Calculated properties

[r2SCAN+rVV10] Rh(111)/Ga2O3(100) (β-gallia structure) interface: equilibrium interface separation d_eq = 2.32 Å
[r2SCAN+rVV10 with HSE06 band edges] film of cubic BaO(100) on cubic Si(110), coincidence cell 3: valence band lineup (BaO measured from Si) = -1.71 eV, conduction band lineup (BaO measured from Si) = 0.406 eV